{"compound": "θ-Al2O3", "space_group": "C2/m", "system": "aluminum vacancy (VAl), charge -2, spin 1/2, on the Al site with 4 O at a mean 1.77 Å, about Cs symmetry, nucleus: Al with 6 O at 1.84 to 1.96 Å, part of the defect, 3.55 Å from the atom with the most spin", "method": "PBEsol on HSE06 geometries", "quadrupole coupling eQVzz/h of ²⁷Al [MHz]": 5.05, "net spin on the atom (in its Voronoi cell) [electrons]": 0.000}